{"formula": "Y3W2SbO12", "sg": "P2", "xc": "r2SCAN meta-GGA", "bulk modulus B_0 [GPa]": 135}
{"formula": "Ag1 Bi2 Cl8 Cu1", "sg": "P2/c, #13", "xc": "r2SCAN meta-GGA", "net spin moment [μB/atom]": 0.00}
{"formula": "Ag2ZnTiS4", "sg": "I-4", "case": "(110) surface, slab: large", "xc": "the study of adsorption in HSE06 (starting from r2SCAN's structures)", "ΔE_ads(CO) at the HSE06 level [eV]": -0.31}
{"formula": "Hf1 N2 W1", "sg": "P63/mmc, #194", "case": "(10-15)-oriented surface", "xc": "r2SCAN meta-GGA", "surface formation energy [J/m²]": 1.51}
{"formula": "Cl1 H1 N1 Y1", "sg": "R-3m, #166", "xc": "HSE06 hybrid DFT", "theoretical E_gap [eV]": 4.21}
{"formula": "Sr2HfGeO6", "sg": "I4/m", "xc": "HSE06 hybrid DFT", "average volume per atom [Å³ per atom]": 12.3}
{"formula": "Ca1 Na4 O12 P3 Sc1", "sg": "R3c, #161", "xc": "r2SCAN meta-GGA", "density [g cm⁻³]": 2.88, "energy above the lowest-energy combination of other phases [meV per atom]": 30, "E_coh [eV/atom]": 5.36}
{"formula": "LiBaGa3N4", "sg": "P42/m", "xc": "TASK", "theoretical TASK lowest direct band gap minus fundamental band gap [eV]": 0.00}
{"formula": "(NH4)3CsSn4F12", "sg": "P1", "case": "(010) surface", "xc": "r2SCAN meta-GGA", "surface formation energy [J/m²]": 0.14}
{"formula": "CsRbC2O4", "sg": "Pnma", "xc": "HSE06 hybrid DFT", "theoretical E_gap [eV]": 4.78}
{"formula": "Ga3 In1 Se5", "sg": "P1, #1", "xc": "derived from HSE06, and from the study of doping limits (r2SCAN+rVV10, against HSE06's band edges)", "energy span from the hole-doping limit to the electron-doping limit [eV]": 0.75}
{"formula": "ordered In0.5Ga0.5N", "sg": "I-42d, #122", "xc": "r2SCAN meta-GGA", "average volume per atom [Å³ per atom]": 13.3}